First-principles data

crystal; system; method; remark; C_Q(¹⁷O) [MHz]
melt-quenched amorphous InGaZnO4 (quench rate 3 K/ps); "O atom (bonded to 3 In and 1 Ga; 3.47 Å from the defect) at interstitial H (charge -1; as H on metal; nearest metals In at 1.8 Å, Ga at 1.9 Å, Ga at 2.5 Å, Ga at 2.8 Å and In at 3.8 Å)"; LAK on r2SCAN geometries; "such values missed their lab check; a learned potential made the glass; usually not the lowest form at this charge; includes a lasting rearrangement of the glass"; -2.37